Calculated properties

r2SCAN+D3(BJ) predicts that Cl₂NbS₂ (C2/m, No. 12) has a shortest S–neighbor distance in the first coordination shell of 2.000 Å and a longest S bond length in the first coordination shell of 2.000 Å.